Simulation summary

We ran rVV10 on ordered BCl$_{1.5}$I$_{1.5}$ (Pm) (under 4.5 GPa) (remark: without LO-TO splitting) and found that its highest phonon wavenumber at q = 0 (without LO–TO splitting) is 871 1/cm.

When CuZnHgBO$_4$ (I$\bar{4}$) is calculated with r2SCAN (remark: without LO-TO splitting), the highest phonon wavenumber at q = 0 (without LO–TO splitting) is 834 1/cm.

We ran HSE06 on Sc$_3$LiAl$_2$ (P4/mmm) (remark: without LO-TO splitting) and found that its highest phonon wavenumber at q = 0 (without LO–TO splitting) is 349 1/cm.

When CsMgAs (C2/m) is calculated with PBEsol (remark: without LO-TO splitting), the highest phonon wavenumber at q = 0 (without LO–TO splitting) is 289 1/cm.

When Cu2InGaSe2Te2 (C2) (-1.5% biaxial strain in the (001) plane) is calculated with PET-OMAD-S (machine-learned potential) (remark: without LO-TO splitting), the highest phonon wavenumber at q = 0 (without LO–TO splitting) is 220 1/cm.

When Rb$_2$PdHg$_2$Cl$_8$ (C2/m) (strained +1.5% in shear between [010] and [001]) is calculated with r2SCAN (remark: without LO-TO splitting), the highest phonon wavenumber at q = 0 (without LO–TO splitting) is 342 1/cm.

When ε-Fe (-1.5% (11$\bar{2}$0) biaxial strain) is calculated with PET-OMat-S (machine-learned potential) (remark: without LO-TO splitting), the highest phonon wavenumber at q = 0 (without LO–TO splitting) is 330 1/cm.

When Na$_3$Au$_2$I (P4/mmm) is calculated with SevenNet-0 (machine-learned potential) (remark: without LO-TO splitting), the highest phonon wavenumber at q = 0 (without LO–TO splitting) is 157 1/cm.

We ran PET-OMat-S (machine-learned potential) on Fe2SiGe (P4/mmm) (remark: without LO-TO splitting) and found that its highest phonon wavenumber at q = 0 (without LO–TO splitting) is 330 1/cm.

We ran HISS on GaAl$_3$N$_3$P (Amm2) (remark: without LO-TO splitting) and found that its highest phonon wavenumber at q = 0 (without LO–TO splitting) is 640 1/cm.

We ran r2SCAN on stannite Cu$_2$ZnSiTe$_4$ (I$\bar{4}$2m) (under 6 GPa) (remark: without LO-TO splitting) and found that its highest phonon wavenumber at q = 0 (without LO–TO splitting) is 383 1/cm.

When Ni$_2$B (I4/mcm) ([001] axis strained uniaxially by +1.2%) is calculated with HISS (remark: without LO-TO splitting), the highest phonon wavenumber at q = 0 (without LO–TO splitting) is 462 1/cm.